Computed values

SrZnF4 in I41/a by DFT-r2SCAN -> high-frequency dielectric constant 2.22, vibrational part of the static dielectric constant 8.19, optical refractive index 1.49, Δn 0.005, optical reflectivity at photon energies below Eg 0.039, electronic contribution to the polarizability 5.94 Å³ per formula unit [experiment: refractive index = 1.455 (at 589 nm, mean index of uniaxial crystal)]
trigonal CaO6SiTe in P312, trigonal by DFT-r2SCAN -> high-frequency dielectric constant 3.22, vibrational part of the static dielectric constant 5.65, optical refractive index 1.79, Δn 0.155, optical reflectivity at photon energies below Eg 0.081, electronic contribution to the polarizability 10.8 Å³ per formula unit